Calculated properties

transition-state theory on r2SCAN+rVV10 (no better than guessing on published processes) gives the initial uptake of MoCl5 after the inhibitor trimethoxy(phenyl)silane (100 Pa; a full layer wherever it stays) on clean Mo(110) vs. amorphous SiO₂ with 4.1 OH/nm² (p_precursor = 10 Pa) (remark: this method missed its lab check on sticking probabilities; first steps on ideal surfaces, not a film's selectivity; one patch of a glass that a learned potential made; the slab has a lower form; this approach missed its lab check on selectivity; uptake on Mo(110) may be too high; uptake on SiO2 may be too low) a decadic logarithm of the uptake rate ratio r(Mo(110))/r(SiO₂) at 250 °C of 1.0, a decadic logarithm of the uptake rate ratio r(Mo(110))/r(SiO₂) at 400 °C of 1.8 and a decadic logarithm of the uptake rate ratio r(Mo(110))/r(SiO₂) at 550 °C of 2.2.